Computed values

3-atom Sn cluster on Ru(0001) covered by a full monolayer of H in fcc hollow sites, most favorable lying-down configuration by r2SCAN+rVV10 => closest Sn···Sn contact within the cluster 3.16 Å, shortest distance to a surface Ru atom 2.70 Å, Bader net charge on the supported cluster (positive = electron-deficient) 1.18 e, Hirshfeld-partitioned net spin moment on the supported cluster 0.0 Bohr magnetons, adhesion energy of the cluster to the support, without cluster relaxation energy (positive = attractive) 5.85 eV